rev-vdW-DF2 run on transition state for F diffusion into Al-terminated RuAl(100), most weakly bound F adatom at a coverage of 9.8 atoms/nm² (7 per cell), the rest remaining adsorbed, between its most stable surface site and its most stable subsurface site within 2.15 Å of the surface (remark: the saddle leads to a state with another adatom moved) finished: F height above the topmost atoms of the clean surface = 0.07 Å, distance from the fluorine atom to its nearest aluminum neighbor = 1.70 Å, r(F···F) to the closest other F in the layer = 2.49 Å, AIM atomic charge q_F = -0.84 e
rev-vdW-DF2 run on F absorbed interstitially beneath the N-terminated (10-11) surface of ε-phase TaN, least tightly bound of 8 adsorbed F per cell (9.5 per nm²), incorporated at its most favorable site up to 2.15 Å into the slab, with the others kept on the surface (remark: metastable, as a structure with another adatom moved lies lower) finished: F height above the topmost atoms of the clean surface = -2.09 Å, distance from the fluorine atom to its nearest tantalum neighbor = 2.07 Å, distance from the fluorine atom to its nearest nitrogen neighbor = 2.32 Å, r(F···F) to the closest other F in the layer = 3.91 Å, AIM atomic charge q_F = -0.77 e
rev-vdW-DF2 run on Co/Si-terminated CoSi(100) with F at the transition state for inward diffusion, the least strongly bound of 5.1 F/nm² adsorbed atoms (4 per cell), the others staying on the surface, on the path between its preferred site in the top 2.15 Å and its preferred site 2.15 to 4.3 Å below the surface (remark: the saddle leads to a state with a displaced host atom) finished: F height above the topmost atoms of the clean surface = -3.57 Å, distance from the fluorine atom to its nearest silicon neighbor = 1.75 Å, distance from the fluorine atom to its nearest cobalt neighbor = 2.08 Å, r(F···F) to the closest other F in the layer = 6.13 Å, AIM atomic charge q_F = -0.91 e